L11 PtCu; r2SCAN+SOC; calculated bandgap 0.00 eV